We ran DFT-PBEsol on MoPtCo in #65 (remark: without LO-TO splitting) and found that its highest phonon wavenumber at q = 0 (without LO–TO splitting) is 276 cm⁻¹. When Li2MoF6 in P312 is calculated with MACE-MPA-0 (machine-learned potential) (remark: without LO-TO splitting), the highest phonon wavenumber at q = 0 (without LO–TO splitting) is 551 cm⁻¹. We ran PET-OMat-S (machine-learned potential) on RePd12 in Im-3 (remark: without LO-TO splitting) and found that its highest phonon wavenumber at q = 0 (without LO–TO splitting) is 216 cm⁻¹. We ran DFT-r2SCAN on CaLa2CoO6 in R-3 (remark: without LO-TO splitting) and found that its highest phonon wavenumber at q = 0 (without LO–TO splitting) is 678 cm⁻¹. When Au5Si in #12 is calculated with SevenNet-l3i5 (machine-learned potential) (remark: without LO-TO splitting), the highest phonon wavenumber at q = 0 (without LO–TO splitting) is 289 cm⁻¹. We ran PET-OMat-S (machine-learned potential) on Mg8S5Se2Te in #156 (remark: without LO-TO splitting) and found that its highest phonon wavenumber at q = 0 (without LO–TO splitting) is 378 cm⁻¹. We ran DFT-PBEsol on NaTl2TaSe4 in #121 (remark: without LO-TO splitting) and found that its highest phonon wavenumber at q = 0 (without LO–TO splitting) is 270 cm⁻¹. When HfW2Si2C5 in #160 is calculated with PET-OMAD-S (machine-learned potential) (remark: without LO-TO splitting), the highest phonon wavenumber at q = 0 (without LO–TO splitting) is 839 cm⁻¹. We ran PET-OMat-S (machine-learned potential) on EuNiCu2 in #160 (remark: without LO-TO splitting) and found that its highest phonon wavenumber at q = 0 (without LO–TO splitting) is 250 cm⁻¹. When LaErAg2Si2 in P-3m1 is calculated with PET-OMat-S (machine-learned potential) (remark: without LO-TO splitting), the highest phonon wavenumber at q = 0 (without LO–TO splitting) is 282 cm⁻¹. We ran PET-OMAD-S+D3(BJ) (machine-learned potential) on C2H8IN in #12 (external pressure of 4.5 GPa) (remark: doubtful: it relaxed to a cell whose proportions differ from the given one's by over 8%; without LO-TO splitting) and found that its highest phonon wavenumber at q = 0 (without LO–TO splitting) is 3058 cm⁻¹. We ran PET-OMat-S (machine-learned potential) on Hf4C2AsS in #187 (remark: without LO-TO splitting) and found that its highest phonon wavenumber at q = 0 (without LO–TO splitting) is 558 cm⁻¹.